{"compound": "ordered Sn₀.₅Ge₀.₅S₀.₅Se₀.₅", "space_group": "Pm, monoclinic", "system": "neutral vacancy on the S sublattice (V_S) (next to 3 Sn), 32 atoms per supercell", "method": "HSE06@PBE", "computed maximum gap around the Fermi energy [eV]": 0.594, "computed HOMO-LUMO energy gap ΔE_HL [eV]": 0.594}
{"compound": "ordered PbZr₀.₅Ti₀.₅O₃", "space_group": "P4mm, tetragonal", "system": "neutral vacancy on the Pb sublattice (V_Pb), 30 atoms per supercell", "method": "PBE", "computed maximum gap around the Fermi energy [eV]": 1.826, "computed HOMO-LUMO energy gap ΔE_HL [eV]": 0.563}
{"compound": "PbCl2", "system": "Te substituting for Cl in a sheet, 12.5% Te", "method": "PBEsol", "computed maximum gap around the Fermi energy [eV]": 2.108, "computed HOMO-LUMO energy gap ΔE_HL [eV]": 0.000}
{"compound": "GaYN₂", "space_group": "P4̄m2, tetragonal", "method": "AM05", "computed maximum gap around the Fermi energy [eV]": 0.399, "computed HOMO-LUMO energy gap ΔE_HL [eV]": 0.399}